compound  symmetry  method  remark  energy of mixing from Cu2ZnGeS4 and Au2ZnGeS4 in the I-4 structure [meV/atom]
CuAuZnGeS4  I-4  PBEsol+U  doubtful: it includes the strain energy of another functional's geometry  6.236